DFT results

With ωB97M-V//r2SCAN+rVV10, we obtain for the reaction La(NH3)* + 3 F* → La vacancy + LaF3(NH3)(g) at a top La atom (originally bonded to 9 F) on LaF₃ (0001) surface (simulation cell with a 1.33 nm² cross-section parallel to the surface) (remark: not checked against measurements) a desorption energy of the etch product of 6.46 eV. With rev-vdW-DF2, we obtain for orthorhombic RuB₂ (remark: not checked against measurements; has imaginary modes) an energy of formation of -0.28 eV/atom.